First-principles data

Formula & Space group & Theory & Remark & Result \\
\hline
monoclinic MoS3Se3W2 & Cm, No. 8 & PET-OMAD-S+D3(BJ) (machine-learned potential) & without LO-TO splitting & highest zone-center phonon 432 cm-1 \\
tetragonal Ba4O5Sr & I4/m, No. 87 & rigid-ion Morse (force field) & - & shear modulus (Hill average) 30.96 GPa; Young's modulus (Hill average) 79.24 GPa; elastic constant C11 126.7 GPa; elastic constant C12 34.82 GPa; elastic constant C13 18.83 GPa; elastic constant C33 140.8 GPa \\